{"compound": "Pd3Au2Al", "space_group": "Cmmm, No. 65", "system": "biaxial ε∥ = -3%, (001) plane", "method": "r2SCAN", "DOS within ~0.4 eV of EF [states/eV per atom]": 0.302, "elastic strain energy [meV atom⁻¹]": 8.741, "average in-plane stress (σxx + σyy)/2 (tensile > 0) [GPa]": -3.067}
{"compound": "Fe4Co3PtB4", "space_group": "Amm2, No. 38", "method": "rSCAN", "DOS within ~0.4 eV of EF [states/eV per atom]": 0.522, "spin polarisation of the electronic states near the Fermi level [%]": -51.04, "largest on-site spin moment [μB]": 2.601}
{"compound": "Rh4Ni3PtGe4", "space_group": "P-43m, No. 215", "system": "P = 6 GPa", "method": "r²SCAN+SOC", "DOS within ~0.4 eV of EF [states/eV per atom]": 0.423}
{"compound": "Mo3ReS8", "space_group": "P-6m2", "method": "TPSS", "DOS within ~0.4 eV of EF [states/eV per atom]": 0.314}
{"compound": "V4SiSe8", "space_group": "F-43m", "method": "r2SCAN", "DOS within ~0.4 eV of EF [states/eV per atom]": 0.429, "spin polarisation of the electronic states near the Fermi level [%]": 89.00, "largest on-site spin moment [μB]": 1.984}
{"compound": "Sc6Ru3Pd2", "space_group": "Immm", "method": "LDA (VWN)", "DOS within ~0.4 eV of EF [states/eV per atom]": 0.524}
{"compound": "W3VS6Se2", "space_group": "P3m1", "system": "at 2 GPa", "method": "rVV10", "DOS within ~0.4 eV of EF [states/eV per atom]": 0.146, "spin polarisation of the electronic states near the Fermi level [%]": -26.52, "largest on-site spin moment [μB]": 0.696}
{"compound": "ordered Ta0.5Nb0.5B2", "space_group": "Immm, No. 71", "method": "N12", "DOS within ~0.4 eV of EF [states/eV per atom]": 0.325}
{"compound": "MnH2", "space_group": "I4/mmm, No. 139", "system": "P = 15 GPa", "method": "LDA", "remark": "not the ground state", "DOS within ~0.4 eV of EF [states/eV per atom]": 0.783, "largest on-site spin moment [μB]": 0.000}
{"compound": "Fe3Co2PdNi6", "space_group": "Pmm2", "method": "LDA", "DOS within ~0.4 eV of EF [states/eV per atom]": 0.958, "spin polarisation of the electronic states near the Fermi level [%]": -46.65, "largest on-site spin moment [μB]": 2.789}
{"compound": "Ni5Al6", "space_group": "Immm, No. 71", "system": "biaxial ε∥ = +1%, (001) plane", "method": "r2SCAN", "DOS within ~0.4 eV of EF [states/eV per atom]": 0.389, "elastic strain energy [meV atom⁻¹]": 2.471, "average in-plane stress (σxx + σyy)/2 (tensile > 0) [GPa]": 3.156}
{"compound": "Mg2Sc3MnS8", "space_group": "R-3m", "method": "rMS-RPBEl", "DOS within ~0.4 eV of EF [states/eV per atom]": 0.143, "spin polarisation of the electronic states near the Fermi level [%]": 99.89, "largest on-site spin moment [μB]": 3.790}